| crystal | symmetry | method | net moment [μB/atom] |
|---|---|---|---|
| C16H14Ag2CuN6 | C2/c, no. 15 | r2SCAN+rVV10 | 0.03 |